Calculated properties

We ran PBE+D3(BJ) on SiSeS [Ima2] and found that its mean distance from S to its 2 nearest neighbours is 2.153 Å.

When the (010) surface of PtGe2 [Pnnm] (15.7 Å film) is calculated with rSCAN, the density of states within about 0.2 eV of the Fermi level is 0.423 states/eV per atom.

When the (001) surface of α-cristobalite SiO2 (8.9 Å film) is calculated with DFT-LDA, the electron affinity is 4.87 eV. In experiments on SiO2 (amorphous), the electron affinity is 0.9 eV (298 K).

When the (11-20) surface of PtAu [P-6m2] (8.3 Å film) is calculated with DFT (PBE), the work function is 5.13 eV.

When Ni at the Pt position in PtHgSn [F-43m] (1 in 8) is calculated with DFT (PBE) (remark: doubtful: it includes the strain energy of another functional's geometry), the substitution energy is 0.66 eV.

When the neutral Ge vacancy in LaAuGe [P63mc] (24-atom cell) is calculated with DFT (PBE), the mean outward shift of the defect site's first shell of neighbours is -0.041 Å and the largest shift of a host atom is 0.082 Å.

We ran PBE+D3(BJ) on neutral Se on the Mo site (site 4 of 4) in ordered MoS1.25Se0.75 [P3m1] (36-atom cell) (remark: doubtful) and found that its net spin moment of the cell is 0.388 μB and its largest spin moment on one atom is 0.127 μB.

We ran DFT (r2SCAN) on Hf2TiS6 [C2/m] and found that its hole mass (harmonic mean over directions) is 0.587 m_e.